DFT results

16-formula-unit rock-salt MgO supercell with 2 Zr_Mg and 2 V_Mg, lowest-energy configuration found, relaxed to zero stress, space group C2/m / r²SCAN+rVV10 (remark: not checked against measurements) / average length of the bonds to magnesium 2.092 angstrom / minimum Mg bond distance d_min 1.989 angstrom / CN_eff(Mg) 5.8 / maximum displacement of magnesium atoms from their ideal sites 0.15 angstrom / average length of the bonds to zirconium 2.091 angstrom / minimum Zr bond distance d_min 1.985 angstrom